monoclinic ZrO2 (P21/c), Si on Zr's site next to interstitial H, in its lowest form at each charge
functional: DFT-r2SCAN
remark: not checked against measurements
trap level Et − Ev (−/+): 2.73 eV
pressure coefficient of the (+1/-1) charge transition level with respect to the valence band edge: 17 meV/GPa
d[EC − ε(+1/-1)]/dP: -16 meV/GPa

amorphous sp²-bonded BN, one NH3 molecule, at one cell's lowest site, centred 2.03 Å from the nearest atom of the undisturbed glass, closest contact N to B 1.53 Å
functional: PBE0-D3(BJ) on r2SCAN+rVV10 geometries
remark: not checked against measurements; the glass is a bond-switching model; bonds of the glass change; for the intact gas, which may also react with the glass
gas insertion energy E_ins (w.r.t. the free gas, negative for binding): -3.11 eV

amorphous In-Ga-Zn-O (In:Ga:Zn = 4:2:3), O atom (neighbours Zn at 1.91 Å (which has 4 O), Zn at 1.97 Å (4 O), In at 2.15 Å (5 O), In at 2.36 Å (6 O); 2.5 Å from the defect) at an O vacancy holding one H (charge 0; as H on metal; the missing O was bonded to 1 In, 1 Ga and 2 Zn; nearest metals In at 1.7 Å, In at 2.2 Å, In at 2.3 Å, Zn at 2.9 Å and Ga at 3.4 Å)
functional: HSE06 on r2SCAN geometries
remark: a learned potential made the glass; this form is never the stable one in HSE06
s-channel spin population in the atom's projector augmented-wave sphere: 0.003 electrons
p-orbital spin population in the atom's PAW sphere: 0.038 electrons

the gas-phase reaction InMe3(OH2) → InMe3 + H2O
functional: ωB97M-V//PBE0-D3(BJ)
remark: this method missed its lab check
bond dissociation enthalpy at 298 K: 38.3 kJ mol⁻¹
reaction Gibbs free energy at 298 K and 1 bar: 3 kJ mol⁻¹
reaction Gibbs free energy at 500 K and 1 bar: -22 kJ mol⁻¹
reaction Gibbs free energy at 700 K and 1 bar: -46 kJ mol⁻¹

N loss from TiNI₃* to give TiI₃* and N* on N/Ti-terminated TiN(100)
functional: RPBE//rev-vdW-DF2
remark: this method puts whole depositions too far uphill
reaction energy for separately adsorbed reactants and products: 2.46 eV

a-Al₂O₃ (7.2 OH/nm²), reaction HfCp2Me2 → Hf(C5H5)2Me* + Me* (HfCp2Me2 = bis(cyclopentadienyl)dimethylhafnium), lateral cell area: 1.11 nm²
functional: r2SCAN+rVV10
remark: this method missed its lab check on barriers; includes a surface proton's move; one patch of a glass that a learned potential made; other bonds change too; the slab has a lower form
transition-state energy relative to the adsorbed state: 1.17 eV

gas-phase reaction SnMe4 + NH3 → SnMe3(NH2) + CH4
functional: transition-state theory on CCSD(T)//PBE0-D3(BJ)
remark: not checked against measurements; the barrier from the reactants' complex may be much higher
log10 of the pseudo-first-order rate coefficient (s⁻¹) at 200 °C under 100 Pa of the co-reactant: -16.5
log10 of the pseudo-first-order rate coefficient (s⁻¹) at 300 °C under 100 Pa of the co-reactant: -13.0
log10 of the pseudo-first-order rate coefficient (s⁻¹) at 400 °C under 100 Pa of the co-reactant: -10.5

the gas-phase dissociation GeClBr⁺ → GeCl + Br⁺
functional: ωB97M-V//ωB97X-D3(BJ)
remark: not checked against measurements
dissociation energy (T = 0 K): 5.22 eV

Si₃₂P₄O₇₄ model of phosphosilicate glass with one phosphorus atom per eight silicon atoms, reaction P-O + H2O → P-OH + H-O of one molecule with one P-O bond, for one 1.56 Å P–O bond chosen for a low-energy transition state, attacked P bonded to 4 O, leaving O bonded to 1 P and 1 Si with a bond angle of 153°
functional: PBE0-D3(BJ) on r2SCAN+rVV10 geometries
remark: barely checked against measurements; the glass is a bond-switching model; other bonds change too; probably about 0.2 eV too low, to judge by coupled cluster on molecules; the highest of 2 saddles; the H passes by way of another atom; a higher saddle may lie on the way
ΔE‡ (relative to the separated gas molecule and glass): 0.92 eV
activation barrier ΔE‡ referenced to the molecule's most stable precursor state at the bond: 1.40 eV

otherwise H-covered Ge(110), band of the antisymmetric Ge-H stretch of GeH3 bonded to Ge (2 modes per cell) at the reacting site before the step GeH3* → GeH* + H2(g) (at two bonded surface atoms (Ge-GeH3 and Ge-H)), 1.4 nm² cell
functional: DFT-PBEsol
intensity-weighted centroid of the harmonic frequencies: 2084 cm^-1

Li on Ta's site in amorphous Ru50Ta50, mean over sites
functional: DFT-r2SCAN
remark: this method missed its lab check; a learned potential made the glass; only 2 sites gave a value; sites were chosen for an easy hop of the host's atom
ΔQ relative to Ta self-diffusion (ΔEm − Eb, vacancy mechanism, Eb > 0 for attraction): -0.71 eV

the gas-phase dissociative electron attachment e⁻ + TiEtCl2 → TiEtCl⁻ (rearranged) + Cl
functional: CCSD(T)//ωB97X-D3(BJ)
remark: not checked against measurements; a ground state's spin is unsure
thermodynamic threshold (T = 0 K): 4.30 eV

the gas-phase dissociative electron attachment e⁻ + BCl3(NH3) → BCl2(NH3) + Cl⁻
functional: r2SCAN-D4//ωB97X-D3(BJ)
remark: not checked against measurements
thermodynamic threshold (T = 0 K): 1.23 eV

Cl_S substitutional impurity in free-standing monolayer SnS with a puckered honeycomb lattice
functional: rev-vdW-DF2
lowest-energy charge state for a mid-gap Fermi level: 1 e

a-SiO₂ (4.1 OH/nm²), chlorotrimethylsilane adsorbed, in-plane cell area 1.45 nm², pressure of the gas 10 Pa
functional: transition-state theory on rev-vdW-DF2//r2SCAN+rVV10
remark: not checked against measurements; one patch of a glass that a learned potential made; the slab has a lower form
log10 of the equilibrium fractional coverage by the intact molecule at 250 °C, ignoring reactions: -5.1

gaseous SeCl(NCO), name: chloro(isocyanato)selenium
functional: ωB97M-V//ωB97X-D3(BJ)
remark: not checked against measurements
vertical ionisation energy (VIE): 9.17 eV
adiabatic ionisation potential (AIP): 8.99 eV
vertical electron affinity EA_v: 0.65 eV
adiabatic EA: 2.29 eV
vertical detachment energy (VDE) of the anion: 3.88 eV

the reaction TiCl4(g) + 4 SiH2I2(g) → TiSi2(s) + 2 SiCl2(g) + 8 HI(g)
functional: r2SCAN+rVV10//rev-vdW-DF2
remark: this method missed its lab check, putting depositions too far uphill
electronic energy change of the reaction, ΔE: 8.80 eV
Gibbs free energy of reaction at 200 °C and 1 bar partial pressure of each gas: 5.33 eV
Gibbs free energy of reaction at 300 °C and 1 bar partial pressure of each gas: 4.70 eV
Gibbs free energy of reaction at 400 °C and 1 bar partial pressure of each gas: 4.06 eV

SiH(NMe2)3 adsorbed on bare Co(0001), molecular adsorbate, areal density 1.19 nm⁻²
functional: r2SCAN+rVV10
remark: at best metastable, as a reacted form is lower in r2SCAN+rVV10
deformation energy of the surface: 0.06 eV
E_def(adsorbate): 0.29 eV
interaction energy between the deformed adsorbate and the deformed surface: -1.67 eV
nonlocal dispersion component of E_ads: -0.80 eV

amorphous In-Ga-Zn-O (In:Ga:Zn = 1:3:6), O atom (bonded to 2 Ga and 1 Zn; 2.94 Å from the defect) at an O vacancy holding two H (charge +2; as one H on metal and a hydroxyl; the missing O was bonded to 1 Ga and 3 Zn; nearest metals Ga at 1.8 Å, Zn at 2.1 Å, Zn at 2.3 Å, Zn at 2.8 Å and Zn at 3.3 Å)
functional: LAK on r2SCAN geometries
remark: such values missed their lab check; a learned potential made the glass; the structure isn't a minimum in HSE06
C_Q(¹⁷O): -4.58 MHz

gaseous SnCl2I, name: dichloroiodotin
functional: binary-encounter-Bethe (BEB) theory on Hartree-Fock orbitals with an ωB97M-V threshold
remark: not checked against measurements
total electron ionization cross section at 10 eV: 0.110 Å²
total electron ionization cross section at 12 eV: 0.699 Å²
total electron ionization cross section at 15 eV: 2.89 Å²
total electron ionization cross section at 20 eV: 6.77 Å²
total electron ionization cross section at 30 eV: 11.3 Å²
total electron ionization cross section at 50 eV: 14.4 Å²

amorphous WO3 with 4.1 OH per nm² (a model of tungsten's native oxide), bis(ethylcyclopentadienyl)ruthenium adsorbed on a full inhibitor layer of trimethoxy(propyl)silane (bound by Si(nPr)(OMe)3 + H* → SiC5H13O2* + CH4O; 2.0 per nm²), less one molecule per cell,, 1.46 nm² cell
functional: transition-state theory on HSE06-D3(BJ)//r2SCAN+rVV10
remark: not checked against measurements; one patch of a glass that a learned potential made; with estimated vibrations
Arrhenius activation energy Ea,des for desorption of the intact molecule, T = 250 °C: 1.06 eV
log10 of the rate coefficient for molecular desorption in s⁻¹ at 150 °C: 5.6
log10 of the rate coefficient for molecular desorption in s⁻¹ at 250 °C: 8.1
log10 of the rate coefficient for molecular desorption in s⁻¹ at 350 °C: 9.7

0.5 ML O(3-fold hollow)/Mo(110)-(2×1), C atom (in C11H13Hf; bonded to 3 H and Hf) of reacted HfCp2Me2 (split into C11H13Hf (on O) and CH3 (on Mo)), adsorption density 0.89 nm⁻²
functional: RPBE ΔSCF on r2SCAN+rVV10 geometries
remark: not checked against measurements; other products may be lower
core-level C 1s binding-energy shift (relative to C bonded to 3 H and Hf in gaseous HfCp2Me2, after adding the adsorbate-free surface's work function): -0.72 eV

abstraction reaction WF₆ + SiH₃ → WF₅ + SiH₃F in the gas phase
functional: r2SCAN-D4//ωB97X-D3(BJ)
remark: the same calculation in ωB97M-V missed its lab check on transition metals' reaction enthalpies; strong spin-orbit coupling is left out
molar reaction enthalpy ΔrH at T = 298 K: -75.7 kJ mol⁻¹

β-Si₃N₄(0001) with surface group densities of 6.0 nm⁻² for NH₂ and 6.0 nm⁻² for NH, etch step (*N)2SnF2 + HCl(g) → (*N)SnClF2 + *NH (HCl breaking the Sn-N back bond; once the site has reacted with 1 HF; Sn in place of the reacting Si atom; the site also has a dative bond to *NH2), periodic slab with a lateral area of 1.50 nm²
functional: r2SCAN+rVV10
highest occupied level of the slab relative to the vacuum level before reaction: -4.71 eV
vacuum-aligned LUMO level of the starting slab: -1.01 eV
change in outward dipole moment per cell from the initial surface to the adsorbed products: -0.44 e Å

Ti segregated at the Σ5 (210)[001] symmetric tilt grain boundary in fcc Ir, Ir substitutional site, 1.8 Å off the boundary plane, 1 solute/0.83 nm²
functional: DFT-r2SCAN
remark: this method missed its lab check
segregation energy ΔE_seg from a bulk Ir substitutional site (negative if bound): 0.04 eV

ABC-type thermal ALD of Rh on Rh(111) (A = [RhCl(CO)₂]2, B = HI, C = H₂), doses: 10 Pa for 2 s then 100 Pa for 10 s then 100 Pa for 10 s, with 5 s purges
functional: a mean-field microkinetic model on optB88-vdW//rev-vdW-DF2 (worse than guessing on published processes)
remark: this model missed its lab check; the model has no sink for the precursor's carbon, so any that stays limits growth; unlimited, CVD-like growth from an endless supply of gas
net per-cycle Rh growth at 300 °C: 10 atoms/nm²
net per-cycle Rh growth at 400 °C: 200 atoms/nm²

3C-SiC (F-43m), Mo on C's site, with the pure elements as reservoirs
functional: rev-vdW-DF2 with HSE06 band edges
remark: not converged with the cell's size; not checked against measurements
defect formation energy at mid-gap: 7.16 eV
defect charge state q (EF at midgap): 2 e

bond-breaking step that turns adsorbed CH₃ into adsorbed CH₂ plus hydrogen adatom on Ni/Si-terminated NiSi(111)
functional: optB88-vdW//rev-vdW-DF2
remark: the same calculation in rev-vdW-DF2 missed its lab check
transition-state energy relative to the adsorbed reactant: 1.56 eV

amorphous In-Ga-Zn-O (In:Ga:Zn = 3:2:1), In atom (neighbours O at 2.12, 2.16, 2.16 and 2.22 Å; H at 1.79 Å; nearest metal In at 3.23 Å; 1.79 Å from the defect) at an O vacancy holding one H (charge -1; as H on metal; the missing O was bonded to 2 In, 1 Ga and 1 Zn; nearest metals Ga at 2.1 Å, In at 2.1 Å, Zn at 2.4 Å, In at 2.5 Å and In at 3.6 Å)
functional: DFT-r2SCAN
remark: not checked against measurements; a learned potential made the glass; metals trap two of the electrons, and in HSE06 such forms are almost never as stable as charge +1; includes a lasting rearrangement of the glass; without the cell's charged background, about 0.2 eV higher per unit of positive charge; with the core hole its sign may differ
initial-state contribution to the In 1s binding energy shift from the average over In atoms in the defect-free film: -0.07 eV
initial-state indium 1s core-electron binding energy minus that of the same atom without the defect: -0.42 eV

gas-phase reaction SnF(OH)3 → SnF(OH)2 + OH
functional: ωB97M-V//PBE0-D3(BJ)
remark: not checked against measurements
bond dissociation enthalpy at 298 K: 362.7 kJ mol⁻¹
reaction Gibbs free energy at 298 K and 1 bar: 319 kJ mol⁻¹
reaction Gibbs free energy at 500 K and 1 bar: 289 kJ mol⁻¹
reaction Gibbs free energy at 700 K and 1 bar: 260 kJ mol⁻¹

diamond cubic Si, C-O pair (C_Si–Oᵢ), charge 0, Cs symmetry, local vibrational mode: the highest of 5, an asymmetric Si-O-Si stretch
functional: RPBE at r2SCAN's lattice
ω_harm (64-site cell, 1 k-point): 1087 cm^-1

HfCd (P4/nmm, No. 129), r2SCAN-optimized geometry
functional: DFT-HSE06
Fermi velocity averaged over the Fermi surface: 7.82 ×10⁵ m/s